Q: What does PBEsol give for Cu3Zn2Pd (P-3m1)?
A: The transverse speed of sound in a polycrystal is 1.869 km/s and the elastic Debye temperature is 270.5 K.

Q: What does r²SCAN give for ordered InTe0.5Se0.5 (P4/mmm)?
A: The transverse speed of sound in a polycrystal is 1.896 km/s and the elastic Debye temperature is 208.1 K.